Calculated properties

Q: What does RPBE give for C at the Σ7 (321)[-111] symmetric tilt grain boundary in fcc Ir (one solute atom per 0.83 nm²) (remark: the same calculation in r2SCAN missed its lab check)?
A: The segregation energy from an interstitial site in bulk Ir (negative if bound) (most stable site) is -1.28 eV.